DFT results

crystal; case; theory; remark; quadrupole coupling C_Q of ¹⁷O [MHz]
amorphous InGaZnO4 of low density (4.75 g/cm³); O atom (bonded to 2 In and 1 Ga at 1.91 to 2.14 Å), defect-free, quenched sample 2; LAK on r²SCAN geometries; "such values missed their lab check; a learned potential made the glass"; 3.87